## P42/mnm IrO2(110) on Cmcm CrB(010)
r²SCAN+rVV10 results
work of separation: 3.95 J/m²
shortest distance across: 1.73 Å
contact potential: 1.86 eV

## tetragonal Na2HgO2(001) deposited on hexagonal BN(0001)
r²SCAN+rVV10 results
work of separation: 0.326 J/m²
shortest distance across: 2.83 Å
interface dipole: -0.144 eV

## orthorhombic PtF4(110) deposited on cubic AlAs(110)
r²SCAN+rVV10 results
work of separation: 4.19 J/m²
shortest distance across: 1.66 Å
interface dipole: 2.84 eV

## trigonal TiTe2(0001) deposited on A15 Nb3Te(111)
r²SCAN+rVV10 results
work of separation: 1.81 J/m²
shortest distance across: 2.79 Å
contact potential: 1.31 eV

## cubic AlAs(110) deposited on orthorhombic antiperovskite Sr3SiO(001), fit 2
r²SCAN+rVV10 results
work of separation: 1.23 J/m²
shortest distance across: 2.31 Å
interface dipole: 2.35 eV

## scheelite CaWO4(001) deposited on cubic SrTe(100)
r²SCAN+rVV10 results
work of separation: 0.419 J/m²
shortest distance across: 2.42 Å
interface dipole: -0.183 eV

## Pbca PdSe2(001) on P63/m LaBr3(10-11)
r²SCAN+rVV10 results
work of separation: 0.236 J/m²
shortest distance across: 3.27 Å
interface dipole: -0.202 eV

## P21/m ZrS3(001) on Fm-3m PbS(110)
r²SCAN+rVV10 results
work of separation: 0.299 J/m²
shortest distance across: 3.42 Å
interface dipole: 0.225 eV